Calculations on the Hf₂CuIn(100) surface [I4/mmm] (d_slab = 4.4 Å) with HSE06 yield an electron affinity of 3.88 eV. Calculations on a (10-10)-oriented slab of Ti₄Nb₃Pt₂ (~8 Å thick, indexed on the ordered crystal's axes, outermost Pt replaced by Ni) with HSE12s yield a calculated band gap of 0.00 eV. Calculations on the MgZn₂S₂Se(100) surface [Imm2] (d_slab = 11.7 Å) with SOGGA yield an ionization potential of 5.89 eV. Calculations on the (10-10) surface of Fe3Al [P63/mmc] (8.8 Å film) with BLYP yield a density of states within about 0.2 eV of the Fermi level of 0.935 states/eV per atom, a spin polarisation near the Fermi level of -43.51 % and a largest spin moment on one atom of 2.447 μB. With optPBE-vdW, we obtain for Ba₅Ga₅Sn [P-6m2] (remark: doubtful) a density of states within about 0.4 eV of the Fermi level of 0.423 states/eV per atom. Calculations on MgSnBi₂ [I-42d] with r2SCAN (remark: doubtful: it includes the strain energy of another functional's geometry) yield a formation energy of -0.06 eV per atom. With HSE06, we obtain for the YCo₂Zn(11-20) surface [R3m] (d_slab = 6.0 Å) a calculated band gap of 0.00 eV. Calculations on the Pb₄SnTe₅(100) surface [Immm] (d_slab = 4.5 Å) with SevenNet-l3i5 (machine-learned potential) yield a surface energy of 0.15 J/m².